r²SCAN run on orthorhombic intermetallic Ti5VFe6 (Immm) (remark: doubtful: it includes the strain energy of another functional's geometry) finished: formation energy per atom = -0.18 eV per atom
DFT-LDA run on rhombohedral Sr2AsCl (R-3m) (remark: doubtful: it includes the strain energy of another functional's geometry) finished: formation energy per atom = -1.77 eV per atom
MACE-MPA-0 (machine-learned potential) run on orthorhombic Mo2AsP (Pmm2) finished: formation energy per atom = -0.42 eV per atom
SevenNet-l3i5 (machine-learned potential) run on SrAg2S2 (C2/c) finished: formation energy per atom = -0.87 eV per atom
GGA-PBEsol run on orthorhombic Ba4Ga3Si (barium gallium silicide) (Pmm2) finished: formation energy per atom = -0.40 eV per atom
GGA-PBEsol run on trigonal intermetallic Y2Pt3PdGa2 (P3m1) finished: formation energy per atom = -1.02 eV per atom
rev-vdW-DF2 run on NbV3Se6Te2 (P3m1) finished: formation energy per atom = -0.64 eV per atom
r²SCAN run on Cu2MgSiSSe3 (Cm) finished: formation energy per atom = -0.69 eV per atom